First-principles data

Formula	Space group	System	Theory	Remark	Result
monoclinic In2GaAl2P5	Cm, no. 8	Va_Al^{0} center (site 2 of 2), 30-atom supercell	DFT-LDA	doubtful: the moment doesn't fit the electron count, so bands are partly filled on this k-mesh	net spin moment of the cell 1.327 μB; largest spin moment on one atom 0.390 μB
rhombohedral Al2PSb	R3m, no. 160	Sb_Al^{0} center (next to 3 P and 1 Sb), 28-atom supercell, elemental reference states	SevenNet-0+D3(BJ) (machine-learned potential)	-	defect formation energy 1.32 eV
orthorhombic TaNb	Cmmm, no. 65	(010) facet, t_film = 9.3 Å	GGA-PBE	doubtful: it includes the strain energy of another functional's geometry	surface energy 2.18 J/m2
tetragonal K2RbCl3	I4/mmm, no. 139	(110) facet, t_film = 12.7 Å	GGA-PBEsol	-	electron affinity 1.23 eV